When Cu2GeS3 [Imm2] (+4.5% biaxial strain in the (100) plane) is calculated with PET-OMAD-S (machine-learned potential), the energy relative to the unstrained cell is 29.53 meV/atom and the mean in-plane stress, positive in tension is 5.762 GPa.

When C9H7N3OSe [P-1] is calculated with HSE06+D3, the computed smallest direct gap is 3.057 eV.

We ran PBEsol on Br6 Rb2 U1 [Fm-3m] (+1.5% equibiaxial strain in (001)) (remark: doubtful) and found that its density of states within about 0.2 eV of the Fermi level is 1.111 states/eV per atom and its spin polarisation near the Fermi level is 100 %.

When Al1 Mg2 Zn1 [P1] is calculated with r²SCAN-L (remark: doubtful: it includes the strain energy of another functional's geometry), the formation energy is -0.04 eV per atom.